At the HSE06 ΔSCF on r2SCAN+rVV10 geometries level, a Cl atom (in Cl4Mo; bonded to Mo; accepting 2 H bonds from O; one of 2 alike) of the adsorbed product of the step O-H* + MoCl5 → O-MoCl4* + HCl on α-cristobalite SiO2 (101) with silanol number α_OH = 4.9 nm⁻² (single silanols) (adsorbed at an areal density of 0.61/nm²) (remark: not checked against measurements; the product may have lower forms) shows a core-level Cl 2p3/2 binding-energy shift (relative to Cl bonded to H in gaseous HCl) of -2.48 eV.
According to r2SCAN ΔSCF on r2SCAN+rVV10 geometries, a Cl atom (in ClMoO2; bonded to Mo) of the adsorbed product of the step O-H* + MoO2Cl2 → O-MoO2Cl* + HCl on (OH + H)/Ge(100)-(2×1) (one pair per dimer, all OH on one side of the row) (adsorbed at an areal density of 0.78/nm²) (remark: not checked against measurements; the product may have lower forms; less sure, as electrons probably drifted into a level that the hole pulls down) has a core-level Cl 2p3/2 binding-energy shift (relative to Cl bonded to Mo in gaseous MoO2Cl2) of -2.76 eV and a final-state (screening) part of the Cl 2p3/2 shift (relative to Cl bonded to Mo in gaseous MoO2Cl2) of -1.48 eV.